DFT results

* MoVTe4 (P-6m2), -3% uniaxial strain along [1-100]: r²SCAN+rVV10 unit cell dimension a 3.501 Å, c-axis lattice parameter 14.14 Å, ρ 7.130 g/cm^3, average nearest-neighbor distance 2.688 Å, shortest center-to-vertex distance in the Te coordination polyhedron 2.673 Å, longest Te bond length in the first coordination shell 2.728 Å
* rhombohedral SnVS₄ (R3m): r²SCAN+D3(BJ) magnetization M 0.17 Bohr magnetons per atom
* orthorhombic Lu₂ZnSb (Amm2): DFT (PBEsol) density of states within about 0.2 eV of the Fermi energy 0.606 states/eV per atom, average vF 3.896 10⁵ m/s, Hill-averaged shear modulus GH 43.19 GPa, Young's modulus (Voigt–Reuss–Hill average) 109.4 GPa, direction-averaged ωp 3.420 eV, direction-averaged resistivity scaling figure of merit (ρ0λ) 18.20 10⁻¹⁶ Ω m²
* orthorhombic Ta₄MoW (Cmmm): PET-OMat-S (machine-learned potential) formation energy from the elements -0.05 eV per atom
* Cu2CdVS2Se2 (Fmm2): r2SCAN meta-GGA ρ 5.025 g/cm^3, average nearest-neighbor distance 2.327 Å, unit cell dimension a 7.934 Å, lattice parameter b 7.962 Å, c-axis lattice parameter 10.72 Å, mean bond length between the V site and its 4 nearest neighbours 2.312 Å
* hexagonal Ti₂RhC (P6₃/mmc): HSEsol+SOC calculated bandgap 0.00 eV
* orthorhombic TaWAs₂ (Imm2), cell parameters taken from TaNbAs₂: r2SCAN meta-GGA average nearest-neighbor distance 2.615 Å, mean bond length between the W site and its 6 nearest neighbours 2.610 Å
* trigonal GaAlAs₂ (P3m1): PBEsol on HSE06 bands with spin–orbit coupling hole drift mobility μp (⊥ c, T = 300 K) 527.4 cm²/Vs, hole mobility along the c axis at 300 K 186.1 cm²/Vs, hole mobility at 300 K averaged over directions in the strained plane 527.4 cm²/Vs, hole mobility perpendicular to the strained plane at 300 K 186.1 cm²/Vs
* monoclinic In₂GaAlAs₄ (Cm): r2SCAN meta-GGA formation energy from the elements -0.44 eV per atom
* Sc5BN6 (P2/m): HSE06 hybrid DFT calculated bandgap 1.17 eV
* orthorhombic Ag₃SeF₂ (Immm): r²SCAN+SOC density of states within about 0.2 eV of the Fermi energy 0.248 states/eV per atom
* monoclinic Cu₂GeSeTe₂ (Cm): r2SCAN meta-GGA mean atomic volume 25.0 Å³/atom
* tetragonal CaScTaAu₂ (I4̄m2): r2SCAN meta-GGA (remark: doubtful) bulk resistivity at room temperature 130.6 uOhm cm
* rhombohedral PbBrI (R3̄m), biaxially strained by +2% in the (0001) plane: r²SCAN+D3(BJ) calculated bandgap 2.50 eV
* tetragonal K₂AgOI (P4/mmm): rSCAN (remark: doubtful: it includes the strain energy of another functional's geometry) formation energy from the elements -1.18 eV per atom
* monoclinic Pt₃TeS₂Se₃ (Cm), -2% axial strain in the [010] direction: rVV10 mean atomic volume 21.8 Å³/atom